Task: estimate the PET-MAD-S 1.6 (machine-learned potential) result for Ru3Rh in P-6m2 (-0.5% biaxial strain in the (0001) plane) (remark: without LO-TO splitting).
Answer: highest optical phonon frequency at Γ 239 1/cm